La12Fe6Sn (space group Im-3); DFT-r2SCAN; heat of formation: 0.0 eV/atom